Calculated properties

Compound; Case; Method; Remark; Result
α-cristobalite SiO2(101) with 4.9 F per nm²; ligand transfer F* + Zn(CH3)2 → CH3* + ZnF(CH3), which hands CH3 to a top Si atom (originally bonded to 3 O and 1 F), 1.63 nm² cell; transition-state theory on r²SCAN+rVV10; this method missed its lab check on barriers; "log10 of the rate per empty site in s⁻¹ for gas-phase reactant at 1 Torr crossing the barrier at 150 °C -10.3; log10 of the rate per empty site in s⁻¹ for gas-phase reactant at 1 Torr crossing the barrier at 250 °C -8.1; log10 of the rate per empty site in s⁻¹ for gas-phase reactant at 1 Torr crossing the barrier at 350 °C -6.6; log10 k (k in s⁻¹) at 150 °C, starting from the adsorbed state -3.3; log10 k (k in s⁻¹) at 250 °C, starting from the adsorbed state -0.5; log10 k (k in s⁻¹) at 350 °C, starting from the adsorbed state 1.5"
Si(100)-2×1 with the dangling bond of every dimer atom saturated by one H; "etch step (*Si)2(*SiH)SiF + HF(g) → (*Si)2SiF2 + *SiH2 (HF breaking the Si-Si dimer bond; doped with P; P in place of a subsurface Si, two bonds from the site), 1.18 nm² surface cell"; transition-state theory on HSE06-D3(BJ)//r²SCAN+rVV10; "r2SCAN+rVV10 missed its lab check on barriers; a state is metallic, and so sensitive to the k-mesh; for very heavy doping, and the dopant's effect is uncertain by about 0.1 eV; its electronic state is in doubt"; "log10 reaction rate (s⁻¹ per free site, from gas, 1 Torr, 25 °C) -17.2; log10 reaction rate (s⁻¹ per free site, from gas, 1 Torr, 250 °C) -8.4; log10 reaction rate (s⁻¹ per free site, from gas, 1 Torr, 600 °C) -3.7; log₁₀ of the surface reaction rate constant k (s⁻¹) from the adsorbed state at 25 °C -12.8; log₁₀ of the surface reaction rate constant k (s⁻¹) from the adsorbed state at 250 °C -2.0; log₁₀ of the surface reaction rate constant k (s⁻¹) from the adsorbed state at 600 °C 3.7"